Al$_{0.83}$Sc$_{0.17}$N:Lu (8.33 cat%), layered hexagonal structure with the layers fixed flat, stress-free, Al$_{36}$Sc$_{8}$Lu$_{4}$N$_{48}$ SQS supercell, one configuration by DFT-r2SCAN (remark: not checked against measurements) -> energy relative to the wurtzite phase 148.2 meV per formula unit
B3-type Al$_{0.67}$Sc$_{0.33}$N:Ti with cation-site occupancies of 12.5% Ti and 4.17% compensating vacancies, stress-free, Al$_{24}$Sc$_{16}$Ti$_{6}$N$_{48}$ SQS supercell, one configuration by r2SCAN+rVV10 (remark: not checked against measurements) -> energy relative to the wurtzite phase 150.4 meV per formula unit
Zr-doped rocksalt GaN with Zr on 18.8% of cation sites and charge-compensating cation vacancies on 6.25%, stress-free, Ga$_{36}$Zr$_{9}$N$_{48}$ SQS supercell, one configuration by DFT-PBEsol (remark: the same calculation in r2SCAN+rVV10 missed its lab check) -> energy relative to the wurtzite phase 404.4 meV per formula unit
Ge-doped rocksalt Al$_{0.75}$Sc$_{0.25}$N with Ge on 12.5% of cation sites and charge-compensating cation vacancies on 4.17%, stress-free, Al$_{28}$Sc$_{12}$Ge$_{6}$N$_{48}$ SQS supercell, one configuration by r2SCAN+rVV10 (remark: this method missed its lab check) -> energy relative to the wurtzite phase 182.0 meV per formula unit
Li/Ga co-doped rocksalt ZnO with 4.17% Li and 4.17% Ga on the cation sites, stress-free, Zn$_{44}$Li$_{2}$Ga$_{2}$O$_{48}$ SQS supercell, one configuration by r2SCAN+rVV10 (remark: this method missed its lab check) -> energy relative to the wurtzite phase 132.4 meV per formula unit
Mg/Ta co-doped rocksalt AlN with 16.7% Mg and 8.33% Ta on the cation sites, stress-free, Al$_{36}$Mg$_{8}$Ta$_{4}$N$_{48}$ SQS supercell, one configuration by DFT-PBEsol (remark: the same calculation in r2SCAN+rVV10 missed its lab check) -> energy relative to the wurtzite phase 105.7 meV per formula unit
layered hexagonal GaN alloyed with Zn and Nb (8.33% and 4.17% of the cation sublattice, respectively), flat layers imposed, stress-free, Ga$_{42}$Zn$_{4}$Nb$_{2}$N$_{48}$ SQS supercell, one configuration by HSE06 on r2SCAN+rVV10 geometries (remark: not checked against measurements) -> energy relative to the wurtzite phase 413.2 meV per formula unit
cubic zinc-blende Ga$_{0.75}$Sc$_{0.25}$N with 4.17% of the cations substituted by Lu, stress-free, Ga$_{34}$Sc$_{12}$Lu$_{2}$N$_{48}$ SQS supercell, one configuration by r2SCAN+rVV10 (remark: not checked against measurements) -> energy relative to the wurtzite phase 62.0 meV per formula unit
zinc-blende phase of Al$_{0.67}$Sc$_{0.33}$N in which calcium substitutes for 8.33% of the cations and oxygen for 8.33% of the anions, stress-free, Al$_{28}$Sc$_{16}$Ca$_{4}$N$_{44}$O$_{4}$ SQS supercell, one configuration by HSE06 on r2SCAN+rVV10 geometries (remark: not checked against measurements) -> energy relative to the wurtzite phase 142.8 meV per formula unit
Al$_{0.67}$Sc$_{0.33}$N in the sodium chloride structure with Mg occupying 8.33% of the cation positions and O occupying 8.33% of the anion positions, stress-free, Al$_{28}$Sc$_{16}$Mg$_{4}$N$_{44}$O$_{4}$ SQS supercell, one configuration by r2SCAN+rVV10 (remark: this method missed its lab check) -> energy relative to the wurtzite phase 73.1 meV per formula unit
Mg/Zr co-doped rocksalt GaN with 8.33% Mg and 8.33% Zr on the cation sites, stress-free, Ga$_{40}$Mg$_{4}$Zr$_{4}$N$_{48}$ SQS supercell, one configuration by r2SCAN+rVV10 (remark: this method missed its lab check) -> energy relative to the wurtzite phase 625.1 meV per formula unit
Zr-doped rocksalt GaN with Zr on 6.25% of cation sites and charge-compensating cation vacancies on 2.08%, stress-free, Ga$_{44}$Zr$_{3}$N$_{48}$ SQS supercell, one configuration by DFT-PBEsol (remark: the same calculation in r2SCAN+rVV10 missed its lab check) -> energy relative to the wurtzite phase 684.6 meV per formula unit
cubic zinc-blende GaN with 29.2% of the cations substituted by Sc, stress-free, Ga$_{34}$Sc$_{14}$N$_{48}$ SQS supercell, one configuration by DFT-PBEsol (remark: not checked against measurements) -> energy relative to the wurtzite phase 50.7 meV per formula unit
rock salt ZnO with Mg on 25% of the cation sites, stress-free, one quasi-random Zn36Mg12O48 cell by DFT-r2SCAN (remark: the same calculation in r2SCAN+rVV10 missed its lab check) -> energy relative to the wurtzite phase 100.8 meV per formula unit
rock salt Al0.75Sc0.25N with Zn on 8.33% of the cation sites and Si on 8.33% of the cation sites, stress-free, one quasi-random Al28Sc12Si4Zn4N48 cell by HSE06 on r2SCAN+rVV10 geometries (remark: the same calculation in r2SCAN+rVV10 missed its lab check) -> energy relative to the wurtzite phase 259.5 meV per formula unit
zinc blende Al0.67Sc0.33N with Ti on 6.25% of the cation sites and compensating vacancies on 2.08% of the cation sites, stress-free, one quasi-random Al28Sc16Ti3N48 cell by HSE06 on r2SCAN+rVV10 geometries (remark: not checked against measurements) -> energy relative to the wurtzite phase 125.8 meV per formula unit